Computed values

- CsNaS (space group P-6m2): PBEsol reciprocal of the direction-averaged inverse hole effective mass 0.729 m₀, G$_{Hill}$ 10.16 GPa, E$_{VRH}$ 26.21 GPa, elastic modulus C$_{11}$ 43.95 GPa, elastic modulus C$_{12}$ 23.42 GPa